Calculated properties

DFT-LDA run on trigonal ordered ZrSe0.5Te1.5 (P3m1), neutral interstitial selenium (Se_{i}), supercell of 24 atoms finished: density of states within about 0.4 eV of the Fermi level = 0.457 states/eV per atom
DFT (PBE) run on trigonal Sn4Cu3Au (P-3m1), iron incorporated on the copper sublattice (FeCu) (next to 1 Au, 1 Cu and 6 Sn), 1 in every 12 substituted finished: density of states within about 0.4 eV of the Fermi level = 0.372 states/eV per atom, spin polarisation near the Fermi level = -16.05 %, net spin moment of the cell = 1.642 μB, largest spin moment on one atom = 1.747 μB
r2SCAN meta-GGA run on orthorhombic MoTi3Si4 (Pmmm), neutral molybdenum-on-titanium antisite defect (MoTi) (site 3 of 3), 32-atom supercell, -1.5% in-plane biaxial strain, (010)-oriented in the ordered crystal's frame finished: density of states within about 0.4 eV of the Fermi level = 0.563 states/eV per atom
r2SCAN meta-GGA run on trigonal Al2Ni (P-3m1) finished: density of states within about 0.4 eV of the Fermi level = 0.400 states/eV per atom